HSE06+D3(BJ) predicts that orthorhombic AgF₂ in Immm (+3% biaxial strain in the (010) plane) (remark: doubtful: the run may have ended in a false, metastable or unconverged electronic or spin state) has a D(E) averaged from about 0.2 eV below to about 0.2 eV above E_F of 0.150 states/eV per atom. r2SCAN+rVV10 predicts that tetragonal Co₃Rh₅ in P4/mmm has a D(E) averaged from about 0.2 eV below to about 0.2 eV above E_F of 1.150 states/eV per atom, a spin polarization ratio near the Fermi energy of -7.33 % and a highest spin moment of any atom of 2.132 Bohr magnetons.